Calculated properties

When Ga<sub>2</sub>Al<sub>2</sub>PSb<sub>3</sub> (C2) is calculated with vdW-DF2 (remark: doubtful: the gap is so narrow that the bands may be crossed or inverted), the calculated band-gap energy is 0.0 eV.